First-principles data

Crystal	System	Theory	Shortest bond from adsorbate F to surface Ti [Å]
SF4 on the bare TiN(100) surface	coverage 0.86 per nm², reacted: split into SF (on Ti) and 3 × F (on Ti), 3 S-F bonds opened	rev-vdW-DF2	1.80